Relaxed structures from a DFT study of interstitial H near the interface of SiO2 on Si(111)

They can include metastable forms and reference structures, such as a clean host or a free molecule. Learned potentials proposed many of the starting structures, and made any amorphous part.

A periodic cell (H7O85Si182, charge +1), relaxed in r2SCAN:
274
Lattice="11.5491 0 0 0 13.3358 0 -0.2515 0.7446 30.4363" pbc="T T T"
Si 7.61 0.196 0.638
Si 9.531 3.623 0.557
Si 11.435 0.281 0.683
Si 1.948 3.451 0.731
Si 0.024 6.9 0.725
Si 3.746 6.929 0.729
Si 1.847 10.276 0.704
Si 5.603 10.336 0.675
Si 9.583 10.263 0.654
Si 3.776 0.388 0.773
Si 5.665 3.598 0.805
Si 7.607 6.852 0.833
Si 7.585 9.168 1.329
Si 7.636 2.459 1.381
Si 11.45 2.507 1.428
Si 1.845 12.519 1.424
Si 1.888 5.717 1.478
Si 9.601 5.808 1.471
Si 11.486 9.139 1.472
Si 3.747 9.154 1.5
Si 5.669 12.523 1.495
Si 9.539 12.471 1.468
Si 5.652 5.815 1.569
Si 3.813 2.5 1.742
Si 7.612 9.161 3.734
Si 7.638 2.471 3.773
Si 11.465 2.494 3.807
Si 1.866 5.776 3.84
Si 9.579 5.806 3.826
Si 11.471 9.144 3.824
Si 3.768 9.154 3.847
Si 1.842 12.499 3.8
Si 5.686 12.499 3.849
Si 9.543 12.48 3.822
Si 5.678 5.822 3.899
Si 3.785 2.489 4.032
Si 1.817 1.365 4.649
Si 9.548 1.37 4.601
Si 7.634 4.698 4.583
Si 11.481 4.697 4.636
Si 1.844 8.019 4.598
Si 9.528 8.045 4.579
Si 5.706 8.062 4.614
Si 3.755 11.383 4.621
Si 7.614 11.364 4.592
Si 11.472 11.374 4.599
Si 5.736 1.368 4.665
Si 3.772 4.721 4.715
Si 7.634 4.709 6.943
Si 1.827 1.362 7.007
Si 5.723 1.363 7.01
Si 9.548 1.37 6.965
Si 3.775 4.717 7.041
Si 11.479 4.705 6.984
Si 1.849 8.031 6.954
Si 9.54 8.044 6.953
Si 5.708 8.057 6.973
Si 3.764 11.378 6.983
Si 7.625 11.364 6.958
Si 11.469 11.374 6.959
Si 9.545 3.597 7.74
Si 11.471 6.936 7.747
Si 1.833 10.252 7.746
Si 7.637 0.243 7.768
Si 11.452 0.246 7.782
Si 3.773 0.264 7.777
Si 1.843 3.592 7.78
Si 5.721 3.6 7.753
Si 3.777 6.948 7.764
Si 7.62 6.93 7.755
Si 5.697 10.274 7.766
Si 9.549 10.262 7.76
Si 3.774 0.262 10.144
Si 1.848 3.598 10.126
Si 5.729 3.595 10.098
Si 9.546 3.605 10.087
Si -0.065 6.94 10.108
Si 3.776 6.939 10.111
Si 7.624 6.937 10.122
Si 1.827 10.247 10.103
Si 5.702 10.274 10.126
Si 9.554 10.269 10.13
Si 7.629 13.58 10.121
Si 11.45 13.582 10.143
Si 3.798 2.514 10.877
Si 7.644 2.471 10.883
Si 11.453 2.488 10.87
Si 1.86 5.822 10.907
Si 5.69 5.814 10.895
Si 9.561 5.83 10.875
Si -0.089 9.142 10.948
Si 3.763 9.16 10.877
Si 7.63 9.164 10.912
Si 1.837 12.46 10.892
Si 5.703 12.487 10.936
Si 9.525 12.479 10.965
Si -0.092 2.493 13.207
Si 3.815 2.535 13.22
Si 7.658 2.464 13.232
Si 9.588 5.837 13.222
Si 3.746 9.16 13.22
Si 1.836 12.44 13.242
Si 1.871 5.823 13.27
Si 5.687 5.773 13.258
Si -0.099 9.138 13.331
Si 7.654 9.174 13.276
Si 5.706 12.491 13.305
Si 9.5 12.486 13.34
Si 1.872 1.38 13.818
Si 7.672 4.706 13.938
Si 5.696 8.059 13.925
Si 5.715 1.409 14.031
Si -0.056 4.704 14.021
Si 9.573 1.395 14.111
Si 1.866 8.035 14.076
Si 9.513 8.009 14.136
Si 3.779 11.357 14.054
Si 11.429 11.377 14.083
Si 3.763 4.721 14.166
Si 7.583 11.356 14.199
Si 1.884 1.386 16.092
Si 7.68 4.669 16.25
Si 5.676 7.775 16.193
Si 5.702 1.415 16.375
Si -0.03 4.742 16.37
Si 1.857 8.073 16.436
Si 3.703 11.368 16.401
Si 11.349 11.383 16.44
Si 9.596 1.444 16.497
Si 9.49 7.967 16.532
Si 3.765 4.721 16.598
Si 7.543 11.337 16.613
Si 3.738 13.637 17.001
Si 0.058 13.649 17.078
Si 1.789 3.471 17.16
Si 5.799 3.65 17.171
Si 7.491 6.814 17.228
Si -0.043 6.939 17.203
Si 1.742 10.31 17.15
Si 7.625 13.669 17.176
Si 9.626 3.709 17.26
Si 9.481 10.174 17.338
Si 3.808 7.046 17.356
Si 5.514 10.889 17.827
H 3.655 13.682 18.476
O 0.553 0.473 18.648
O 1.518 3.011 18.734
O 7.484 0.553 18.8
O 6.146 3.88 18.772
O 6.935 6.469 18.756
O 5.33 9.584 18.818
O 1.62 10.344 18.779
H 5.473 12.051 18.752
O 9.745 3.918 18.895
O 4.104 7.318 18.967
O 9.555 9.928 18.974
Si 0.166 6.819 19.536
Si 1.205 1.647 19.563
Si 6.569 5.159 19.687
H 1.202 5.823 19.894
Si 4.556 8.616 19.881
O 10.247 6.281 20.068
O 0.618 8.28 20.131
O 7.99 11.669 20.079
Si 9.534 4.819 20.245
Si 1.628 9.558 20.187
Si 8.056 13.279 20.169
O 2.553 1.113 20.269
Si 8.911 10.377 20.393
O 9.572 13.771 20.367
O 7.938 4.879 20.491
O 3.171 9.179 20.492
O 0.137 1.917 20.734
O 5.312 5.356 20.691
O 7.988 9.237 21.061
O 5.545 8.423 21.165
O 1.149 10.613 21.299
O 10.074 10.731 21.432
O 7.211 13.793 21.406
Si 10.666 0.889 21.46
O 4.784 1.404 21.538
O 10.166 4.155 21.549
Si 3.186 1.477 21.706
O -0.104 12.899 21.945
O 2.732 2.974 22.142
Si 6.717 9.138 22.066
Si -0.102 11.288 22.054
Si 5.192 5.503 22.304
Si 6.039 0.875 22.395
O 1.387 6.815 22.598
O 6.292 10.61 22.585
O 10.032 1.77 22.668
O 6.645 6.091 22.679
O 3.94 6.441 22.757
O 2.664 13.781 22.848
Si 10.451 3.334 22.901
H 0.603 7.215 22.982
O 5.12 4.097 23.095
O 0.444 3.412 23.276
O 5.57 12.97 23.284
O 6.618 2.001 23.381
Si 2.011 3.388 23.543
O 7.116 8.4 23.468
Si 2.557 6.344 23.622
O -0.028 10.852 23.59
Si 6.035 11.555 23.873
Si 7.03 6.882 24.022
O 9.703 4.007 24.145
O 2.462 4.811 24.093
Si 6.003 3.26 24.158
Si 2.287 0.702 24.415
O 8.432 6.324 24.636
O 2.382 2.292 24.67
O 0.762 13.606 24.675
O 7.229 4.056 24.809
O 4.819 11.03 24.789
O 7.335 11.743 24.835
O 2.296 10.871 24.935
H 9.874 13.067 24.862
O 2.383 7.164 25.015
Si 0.713 10.585 24.991
Si 8.648 4.76 25.077
O 5.792 6.6 25.05
O 0.572 9.022 25.314
O 5.042 2.822 25.376
O 3.321 13.233 25.357
Si 3.548 11.644 25.578
Si 11.116 13.068 25.631
Si 1.475 7.94 26.103
O 0.033 11.566 26.081
Si 7.541 11.972 26.431
O 9.088 4.661 26.627
Si 5.732 6.259 26.641
O 7.516 13.541 26.819
O 10.931 0.661 26.928
Si 5.094 3.24 26.939
O 8.944 11.293 26.879
O 5.803 4.697 27.037
O 0.353 7.121 26.963
O 7.041 7.03 27.147
O 2.478 8.601 27.192
O 6.367 11.245 27.241
O 3.761 11.417 27.168
O 4.361 6.793 27.273
O 3.629 3.313 27.588
O 5.917 2.119 27.747
O 8.487 2.409 27.803
O 10.934 3.168 27.82
O 10.635 9.37 27.788
O 1.559 1.765 27.911
Si 9.415 3.713 27.899
Si 7.309 1.339 27.953
Si -0.041 1.666 28.036
Si 3.764 8.08 28.026
O 4.906 9.216 28.047
Si 5.025 10.824 27.994
O 9.47 7.047 28.092
Si 10.91 7.781 28.071
Si 9.314 10.273 28.077
Si 7.972 7.626 28.289
O 8.072 9.238 28.251
Si 2.682 2.627 28.688
O 9.202 4.44 29.335
O 9.475 11.116 29.445
O 7.332 14.041 29.438
O 11.078 1.072 29.477
O 0.018 7.61 29.531
O 3.366 7.673 29.525
O 5.08 11.367 29.506
O 3.51 1.57 29.609
O 1.977 3.805 29.574
H 1.609 10.979 29.647
O 7.269 7.213 29.668
H 5.247 4.362 29.761

A periodic cell (H7O85Si182, net moment 1 μB), relaxed in r2SCAN:
274
Lattice="11.5491 0 0 0 13.3358 0 -0.2515 0.7446 30.4363" pbc="T T T"
Si 7.61 0.201 0.641
Si 9.537 3.626 0.556
Si 11.435 0.284 0.685
Si 1.952 3.452 0.733
Si 0.028 6.901 0.728
Si 3.75 6.933 0.733
Si 1.85 10.276 0.71
Si 5.605 10.337 0.683
Si 9.585 10.263 0.662
Si 3.778 0.39 0.773
Si 5.669 3.599 0.808
Si 7.612 6.853 0.838
Si 7.588 9.168 1.338
Si 7.642 2.463 1.385
Si 11.454 2.509 1.433
Si 1.846 12.521 1.426
Si 1.892 5.718 1.482
Si 9.606 5.808 1.477
Si 11.489 9.138 1.479
Si 3.75 9.155 1.512
Si 5.671 12.525 1.499
Si 9.54 12.473 1.471
Si 5.655 5.816 1.573
Si 3.816 2.501 1.745
Si 7.616 9.159 3.744
Si 7.643 2.471 3.779
Si 11.469 2.494 3.812
Si 1.871 5.774 3.846
Si 9.584 5.803 3.834
Si 11.476 9.142 3.832
Si 1.846 12.498 3.803
Si 9.546 12.48 3.826
Si 5.683 5.82 3.906
Si 3.773 9.152 3.858
Si 5.69 12.499 3.854
Si 3.79 2.487 4.035
Si 9.552 1.369 4.607
Si 7.639 4.697 4.595
Si 11.486 4.695 4.645
Si 1.848 8.016 4.607
Si 9.532 8.042 4.589
Si 5.71 8.059 4.625
Si 3.758 11.383 4.628
Si 7.618 11.363 4.598
Si 11.476 11.373 4.605
Si 1.822 1.363 4.654
Si 5.741 1.367 4.671
Si 3.776 4.719 4.724
Si 1.833 1.358 7.014
Si 5.729 1.362 7.016
Si 9.553 1.368 6.971
Si 7.64 4.705 6.958
Si 11.486 4.701 6.994
Si 1.855 8.027 6.964
Si 9.545 8.04 6.964
Si 5.713 8.052 6.984
Si 3.77 11.377 6.991
Si 7.63 11.361 6.964
Si 11.474 11.371 6.965
Si 3.781 4.712 7.051
Si 7.643 0.239 7.774
Si 11.456 0.244 7.788
Si 3.779 0.262 7.787
Si 1.848 3.587 7.791
Si 5.726 3.594 7.768
Si 9.552 3.592 7.755
Si 3.783 6.942 7.778
Si 7.626 6.926 7.77
Si 11.476 6.931 7.758
Si 1.838 10.248 7.752
Si 5.702 10.271 7.773
Si 9.553 10.259 7.766
Si 1.855 3.59 10.139
Si 5.736 3.593 10.113
Si 9.556 3.598 10.105
Si -0.058 6.932 10.12
Si 3.786 6.931 10.126
Si 7.628 6.931 10.139
Si 1.835 10.241 10.109
Si 5.708 10.268 10.133
Si 9.559 10.263 10.136
Si 7.636 13.575 10.127
Si 11.455 13.578 10.149
Si 3.782 0.262 10.156
Si -0.086 2.479 10.895
Si 3.804 2.511 10.897
Si 7.65 2.462 10.895
Si 1.866 5.814 10.919
Si 5.697 5.804 10.918
Si 9.567 5.824 10.89
Si 3.77 9.155 10.888
Si 7.636 9.161 10.925
Si 1.841 12.456 10.892
Si 5.711 12.481 10.942
Si -0.084 9.138 10.951
Si 9.531 12.473 10.97
Si -0.078 2.482 13.238
Si 3.821 2.537 13.245
Si 7.668 2.458 13.244
Si 9.587 5.828 13.238
Si 3.767 9.151 13.229
Si 1.836 12.439 13.239
Si 1.882 5.813 13.283
Si 5.693 5.793 13.28
Si -0.094 9.129 13.331
Si 7.643 9.165 13.29
Si 5.712 12.482 13.311
Si 9.508 12.481 13.347
Si 1.89 1.366 13.853
Si 7.669 4.692 13.946
Si 5.721 1.399 14.032
Si -0.051 4.699 14.033
Si 5.699 8.04 13.961
Si 3.771 11.355 14.04
Si 9.577 1.382 14.128
Si 1.871 8.032 14.066
Si 9.515 8.009 14.14
Si -0.115 11.367 14.081
Si 3.773 4.723 14.193
Si 7.594 11.351 14.206
Si 1.927 1.346 16.137
Si 7.699 4.657 16.261
Si 5.694 8.039 16.279
Si 5.719 1.41 16.375
Si -0.017 4.713 16.382
Si 1.886 8.035 16.422
Si 3.743 11.341 16.39
Si 11.379 11.36 16.441
Si 9.609 1.405 16.523
Si 9.479 7.943 16.537
Si 3.777 4.729 16.642
Si 7.553 11.33 16.634
Si 3.799 13.585 17.039
Si 1.77 10.273 17.116
Si 0.071 13.619 17.083
Si 1.815 3.453 17.164
Si 5.806 3.638 17.168
Si 7.451 6.788 17.171
Si -0.037 6.927 17.183
Si 7.611 13.645 17.189
Si 9.621 3.676 17.253
Si 3.854 7.045 17.324
Si 5.56 10.151 17.295
Si 9.497 10.158 17.324
H 3.761 13.615 18.526
O 1.521 3.001 18.742
O 6.918 6.467 18.726
O 1.653 10.312 18.749
O 0.549 13.79 18.665
O 7.431 0.551 18.813
O 6.153 3.868 18.776
O 9.739 3.907 18.894
O 4.133 7.427 18.931
O 5.25 9.829 18.906
O 9.568 9.934 18.972
Si 0.164 6.826 19.514
Si 1.199 1.638 19.563
Si 6.567 5.168 19.663
H 4.877 12.461 19.672
H 1.202 5.84 19.896
Si 4.538 8.712 19.874
O 10.246 6.285 20.05
O 0.598 8.288 20.128
O 7.983 11.671 20.067
Si 9.527 4.827 20.225
Si 1.615 9.562 20.172
Si 8.034 13.278 20.167
O 2.547 1.105 20.276
Si 8.907 10.382 20.379
O 9.548 13.788 20.36
O 7.933 4.899 20.483
O 3.142 9.183 20.544
O 0.131 1.919 20.736
O 5.309 5.371 20.674
O 7.989 9.244 21.059
O 5.534 8.478 21.153
O 1.117 10.646 21.251
O 10.048 10.746 21.443
O 7.208 13.774 21.428
Si 10.644 0.902 21.451
O 10.159 4.174 21.541
O 4.78 1.413 21.55
Si 3.181 1.477 21.707
Si -0.119 11.302 22.037
O -0.134 12.915 21.957
O 2.724 2.973 22.144
Si 6.712 9.167 22.054
Si 5.189 5.518 22.282
Si 6.037 0.883 22.403
O 1.38 6.816 22.596
O 6.306 10.642 22.589
O 10.015 1.789 22.661
O 6.637 6.107 22.674
O 3.936 6.449 22.752
Si 10.441 3.35 22.888
O 2.664 13.783 22.855
H 0.594 7.218 22.97
O 5.118 4.112 23.081
O 0.433 3.422 23.276
O 5.564 12.995 23.317
O 6.622 2.019 23.376
Si 2.001 3.394 23.54
O 7.098 8.421 23.462
Si 2.554 6.349 23.615
O -0.011 10.852 23.572
Si 6.038 11.573 23.88
Si 7.019 6.902 24.012
Si 5.999 3.279 24.145
O 9.696 4.027 24.137
O 2.457 4.816 24.089
Si 2.283 0.71 24.417
O 8.421 6.343 24.632
O 2.37 2.3 24.672
O 0.759 13.612 24.678
O 7.221 4.075 24.807
O 4.824 11.041 24.798
O 7.338 11.752 24.845
O 2.299 10.876 24.941
H 9.868 13.075 24.861
O 2.385 7.167 25.012
Si 0.716 10.589 24.977
Si 8.641 4.778 25.069
O 5.787 6.619 25.051
O 0.574 9.027 25.309
O 5.035 2.838 25.364
O 3.314 13.242 25.366
Si 3.549 11.654 25.582
Si 11.111 13.069 25.628
Si 1.476 7.946 26.098
O 0.026 11.565 26.067
Si 7.544 11.981 26.439
O 9.085 4.672 26.621
Si 5.729 6.266 26.637
O 7.524 13.55 26.824
Si 5.088 3.246 26.927
O 8.946 11.301 26.887
O 10.93 13.991 26.932
O 5.796 4.704 27.033
O 0.355 7.128 26.961
O 7.04 7.029 27.153
O 2.478 8.606 27.189
O 3.763 11.427 27.173
O 4.36 6.798 27.276
O 6.37 11.26 27.253
O 3.625 3.314 27.582
O 5.912 2.123 27.733
O 8.479 2.425 27.805
O 10.93 3.168 27.805
O 10.637 9.374 27.791
O 1.556 1.768 27.913
Si 9.414 3.724 27.892
Si 7.305 1.351 27.953
Si -0.045 1.669 28.035
Si 3.765 8.087 28.025
O 4.908 9.222 28.038
Si 5.026 10.831 27.998
O 9.473 7.052 28.088
Si 10.913 7.786 28.072
Si 9.315 10.276 28.082
O 8.073 9.241 28.247
Si 7.973 7.628 28.29
Si 2.682 2.629 28.687
O 9.213 4.449 29.332
O 7.326 14.054 29.438
O 11.072 1.082 29.477
O 0.019 7.611 29.531
O 3.369 7.686 29.527
O 9.475 11.114 29.451
O 5.075 11.364 29.513
O 3.511 1.571 29.607
O 1.979 3.808 29.574
O 7.277 7.218 29.672
H 1.616 10.975 29.653
H 5.252 4.363 29.763

A periodic cell (H7O85Si182, net moment 1 μB), relaxed in r2SCAN:
274
Lattice="11.5491 0 0 0 13.3358 0 -0.2515 0.7446 30.4363" pbc="T T T"
Si 9.53 3.632 0.559
Si 7.604 0.206 0.653
Si 11.429 0.291 0.701
Si 1.94 3.46 0.739
Si 0.02 6.909 0.737
Si 3.741 6.942 0.747
Si 1.84 10.286 0.716
Si 5.596 10.342 0.686
Si 9.577 10.268 0.668
Si 3.768 0.398 0.782
Si 5.659 3.607 0.813
Si 7.602 6.861 0.842
Si 7.579 9.176 1.344
Si 7.633 2.471 1.389
Si 11.444 2.517 1.442
Si 1.839 12.529 1.438
Si 1.883 5.725 1.49
Si 9.597 5.816 1.478
Si 11.48 9.147 1.487
Si 3.741 9.165 1.518
Si 5.661 12.532 1.503
Si 9.533 12.478 1.48
Si 5.647 5.824 1.581
Si 3.805 2.51 1.75
Si 7.636 2.481 3.783
Si 11.461 2.504 3.821
Si 9.577 5.813 3.837
Si 7.608 9.168 3.75
Si 11.469 9.152 3.84
Si 1.84 12.508 3.814
Si 9.54 12.488 3.835
Si 1.864 5.783 3.854
Si 5.676 5.83 3.913
Si 3.766 9.164 3.865
Si 5.682 12.508 3.859
Si 3.782 2.498 4.041
Si 9.545 1.379 4.611
Si 7.634 4.705 4.599
Si 11.479 4.705 4.649
Si 1.842 8.025 4.612
Si 5.704 8.068 4.63
Si 9.526 8.051 4.593
Si 3.753 11.393 4.636
Si 7.611 11.372 4.603
Si 11.47 11.382 4.611
Si 1.816 1.373 4.659
Si 5.734 1.377 4.672
Si 3.77 4.729 4.729
Si 1.829 1.37 7.017
Si 5.724 1.373 7.018
Si 9.549 1.379 6.975
Si 7.638 4.715 6.961
Si 11.482 4.711 6.998
Si 1.852 8.036 6.969
Si 9.541 8.049 6.968
Si 5.71 8.063 6.988
Si 3.766 11.388 6.998
Si 7.626 11.37 6.967
Si 11.471 11.38 6.971
Si 3.778 4.723 7.056
Si 7.639 0.249 7.771
Si 3.776 0.274 7.787
Si 11.454 0.254 7.788
Si 1.846 3.598 7.791
Si 5.724 3.605 7.767
Si 9.551 3.602 7.756
Si 7.623 6.934 7.77
Si 11.474 6.94 7.758
Si 3.781 6.952 7.78
Si 1.837 10.257 7.754
Si 5.7 10.28 7.774
Si 9.551 10.268 7.764
Si 7.637 0.249 10.123
Si 11.46 0.251 10.147
Si 1.858 3.6 10.139
Si 5.739 3.605 10.112
Si 9.562 3.607 10.107
Si -0.052 6.939 10.119
Si 3.79 6.939 10.128
Si 7.632 6.935 10.138
Si 1.84 10.248 10.11
Si 5.712 10.276 10.132
Si 9.564 10.271 10.131
Si 3.784 0.275 10.154
Si -0.078 2.486 10.89
Si 3.809 2.523 10.89
Si 7.656 2.472 10.884
Si 1.873 5.821 10.915
Si 5.702 5.814 10.917
Si 9.574 5.833 10.886
Si -0.079 9.142 10.94
Si 3.778 9.162 10.883
Si 7.643 9.165 10.911
Si 1.849 12.463 10.884
Si 5.713 12.49 10.929
Si 9.535 12.482 10.952
Si -0.063 2.49 13.234
Si 7.676 2.468 13.232
Si 3.829 2.552 13.239
Si 9.598 5.833 13.235
Si 3.779 9.158 13.225
Si 1.847 12.447 13.231
Si 1.894 5.819 13.28
Si 5.701 5.801 13.281
Si -0.085 9.129 13.317
Si 7.657 9.162 13.273
Si 5.712 12.494 13.295
Si 9.52 12.495 13.326
Si 1.906 1.371 13.839
Si 7.68 4.699 13.934
Si 5.731 1.41 14.009
Si -0.037 4.704 14.023
Si 1.884 8.038 14.049
Si 5.714 8.05 13.951
Si -0.106 11.368 14.043
Si 3.784 11.357 14.03
Si 9.588 1.393 14.106
Si 9.53 8.012 14.131
Si 7.606 11.355 14.148
Si 3.787 4.733 14.196
Si 1.951 1.35 16.123
Si 7.714 4.664 16.249
Si 5.721 8.046 16.272
Si 5.727 1.426 16.351
Si 0.002 4.709 16.372
Si 1.906 8.044 16.405
Si 3.76 11.349 16.384
Si 11.398 11.365 16.396
Si 9.628 1.422 16.501
Si 9.499 7.937 16.534
Si 7.574 11.331 16.564
Si 3.794 4.74 16.654
Si 0.082 13.616 17.038
Si 3.821 13.591 17.04
Si 1.781 10.281 17.088
Si 7.628 13.643 17.107
Si 1.832 3.451 17.16
Si 5.828 3.647 17.167
Si 9.634 3.69 17.244
Si 7.47 6.79 17.17
Si -0.008 6.924 17.171
Si 3.877 7.071 17.31
Si 5.592 10.165 17.27
Si 9.519 10.168 17.266
H 3.787 13.634 18.522
O 0.533 13.754 18.636
O 1.522 2.976 18.739
O 6.936 6.471 18.734
O 1.634 10.341 18.726
O 7.405 0.462 18.772
O 6.191 3.859 18.783
O 9.739 3.911 18.896
O 4.175 7.522 18.912
O 5.391 9.922 18.96
O 9.552 10.005 18.961
Si 1.169 1.608 19.527
Si 0.193 6.822 19.495
Si 6.586 5.169 19.662
H 6.945 11.264 19.802
H 1.22 5.838 19.912
Si 4.575 8.784 19.864
O 10.267 6.299 20.045
O 0.634 8.291 20.109
Si 1.626 9.583 20.137
O 7.818 11.594 20.112
Si 9.543 4.842 20.219
Si 7.993 13.333 20.153
O 2.485 1.053 20.286
Si 8.955 10.282 20.402
O 9.54 13.587 20.37
O 7.95 4.916 20.501
O 3.176 9.284 20.511
O 0.052 1.887 20.667
O 5.316 5.37 20.667
O 8.003 9.195 21.077
O 5.536 8.509 21.169
O 1.071 10.644 21.222
Si 10.621 0.868 21.431
O 7.166 13.784 21.405
O 4.743 1.383 21.52
O 10.189 4.191 21.536
O 9.991 10.844 21.454
Si 3.14 1.45 21.694
Si -0.117 11.316 22.049
O -0.121 12.927 21.991
O 2.695 2.952 22.117
Si 6.716 9.137 22.097
Si 5.17 5.513 22.273
Si 5.988 0.887 22.401
O 9.907 1.775 22.57
O 1.372 6.922 22.599
O 6.368 10.644 22.584
O 6.609 6.121 22.675
O 3.909 6.434 22.743
Si 10.405 3.315 22.86
O 2.657 13.764 22.862
H 0.613 7.353 22.998
O 5.097 4.111 23.08
O 0.392 3.248 23.268
O 5.558 12.968 23.284
O 6.58 2.014 23.366
Si 1.962 3.357 23.513
O 7.097 8.408 23.499
Si 2.52 6.358 23.599
O -0.023 10.82 23.564
Si 6.052 11.567 23.886
O 2.336 4.817 24.009
Si 7.007 6.874 24.033
O 9.683 3.995 24.118
Si 5.975 3.281 24.151
Si 2.299 0.705 24.43
O 8.42 6.319 24.619
O 2.398 2.299 24.657
O 0.778 13.608 24.707
O 7.216 4.061 24.789
O 4.827 11.018 24.772
O 7.343 11.77 24.846
O 2.3 10.886 24.91
H 9.89 13.077 24.861
O 2.386 7.126 25.027
Si 0.723 10.573 24.973
Si 8.641 4.755 25.063
O 5.777 6.591 25.065
O 0.6 9.008 25.291
O 5.025 2.841 25.373
O 3.346 13.233 25.357
Si 3.558 11.639 25.57
Si 11.123 13.06 25.647
Si 1.484 7.925 26.106
O 0.028 11.545 26.058
Si 7.547 11.986 26.45
O 9.088 4.661 26.608
Si 5.731 6.251 26.66
O 7.523 13.552 26.828
Si 5.08 3.239 26.944
O 8.948 11.302 26.885
O 5.808 4.687 27.042
O 0.351 7.127 26.967
O 10.932 13.967 26.953
O 7.048 7.02 27.148
O 2.491 8.596 27.182
O 6.362 11.256 27.237
O 3.764 11.402 27.155
O 4.363 6.781 27.298
O 3.615 3.32 27.587
O 5.893 2.101 27.735
O 8.456 2.434 27.796
O 10.918 3.155 27.792
O 10.634 9.374 27.779
O 1.552 1.772 27.908
Si 9.408 3.72 27.895
Si 7.297 1.349 27.965
Si -0.047 1.664 28.048
Si 3.769 8.079 28.037
O 4.918 9.21 28.027
Si 5.027 10.819 27.999
O 9.471 7.053 28.089
Si 10.911 7.788 28.081
Si 9.314 10.275 28.084
O 8.069 9.24 28.228
Si 7.972 7.628 28.293
Si 2.67 2.635 28.697
O 9.211 4.45 29.328
O 7.327 14.053 29.445
O 11.07 1.089 29.489
O 0.017 7.623 29.536
O 3.363 7.698 29.535
O 9.468 11.11 29.451
O 5.072 11.358 29.506
O 3.499 1.577 29.611
O 1.962 3.813 29.574
O 7.265 7.228 29.669
H 1.604 10.987 29.659
H 5.24 4.373 29.767
